DFT results

We ran RPBE on Si2H6 adsorbed on bare Rh(111) (coverage 1.01 per nm², reacted: split into Si2H2 (on Rh) and 4 × H (on Rh), 4 Si-H bonds opened) and found that its shortest Si-Rh bond length between adsorbate and surface is 2.28 Å.